Calculated properties

Within r2SCAN, F-43m 3C-SiC with 1.56% B occupancy of the Si site (7.6×10²⁰ cm⁻³) (periodically doped with neutral impurities, r2SCAN cell parameters from before doping, excluding SOC) (remark: not checked against measurements) is found to have a Fermi level below the valence band edge (undoped host with as many holes in jellium) of 0.096 eV.
Mg-substituted BP (F-43m, B-site dopant fraction 6.25%, dopant concentration 2.7×10²¹ cm⁻³) (periodically doped with neutral impurities, r2SCAN cell parameters from before doping, excluding SOC) was studied in TASK on r2SCAN geometries (remark: not checked against measurements; the band is ill-defined at some k-points; the Fermi level is uncertain), where its Fermi level below the valence band edge equals 0.492 eV and its Fermi level below the conduction band edge equals 1.648 eV.
Within HSE06 on r2SCAN geometries, Cd-substituted Ge (Fd-3m, dopant site fraction 3.12%, dopant density 1.4×10²¹ cm⁻³) (periodically repeated neutral dopants, lattice constants fixed at the undoped r2SCAN values, no SOC, L-point conduction band edge) (remark: not checked against measurements) is found to have a Fermi level below the valence band edge (undoped host with as many holes in jellium) of 0.741 eV.
N-substituted ZnTe (F-43m, Te-site dopant fraction 6.25%, dopant concentration 1.1×10²¹ cm⁻³) (periodically arranged neutral impurities, cell dimensions from r2SCAN+rVV10 for the undoped crystal, no spin-orbit interaction) was studied in TASK on r2SCAN geometries (remark: not checked against measurements), where its Fermi level below the valence band edge (undoped host with as many holes in jellium) equals 0.257 eV.
SiGe (F-43m) with Be replacing 3.12% of the Ge atoms (7.3×10²⁰ cm⁻³) (ordered alloy, periodic dopants in charge state q = 0, undoped lattice parameters from r2SCAN, w/o SOC) was studied in r2SCAN (remark: not checked against measurements), where its Fermi level below the valence band edge (undoped host with as many holes in jellium) equals 0.447 eV.
AlP (F-43m) with Mg replacing 1.56% of the Al atoms (3.8×10²⁰ cm⁻³) (periodically doped with neutral impurities, r2SCAN cell parameters from before doping, excluding SOC) was studied in LAK on r2SCAN geometries (remark: not checked against measurements), where its Fermi level below the valence band edge (undoped host with as many holes in jellium) equals 0.080 eV.
V-doped 2H-MoTe2 (P63/mmc) with 3.12% of Mo sites substituted (4.1×10²⁰ cm⁻³) (layered bulk, periodic dopants (q = 0), undoped r2SCAN+rVV10 cell, w/o SOC) was studied in LAK on r2SCAN+rVV10 geometries (remark: not checked against measurements), where its Fermi level below the valence band edge (undoped host with as many holes in rigid bands) equals 0.104 eV and its density of states at the Fermi level (undoped host with as many holes in rigid bands) equals 7.1e+21 per eV per cm³.
Within TASK on r2SCAN geometries, Si-substituted BAs (F-43m, As-site dopant fraction 6.25%, dopant concentration 2.3×10²¹ cm⁻³) (periodically doped with neutral impurities, r2SCAN cell parameters from before doping, excluding SOC) (remark: not checked against measurements) is found to have a Fermi level below the valence band edge (undoped host with as many holes in jellium) of 0.667 eV.